Simulation summary

O vacancy in the vicinity of the a-InGa3Zn2O8/a-Al2O3 interface, z = 1.9 Å into a-Al2O3 (z = 0 at interface 2), bonding neighbors: 2 Al by HISS (remark: one site in one model; not converged with the cell's size; a lower structure may be missing; the same calculation in HSE06 missed its lab check) => effective correlation energy U (charge +1) -1.51 eV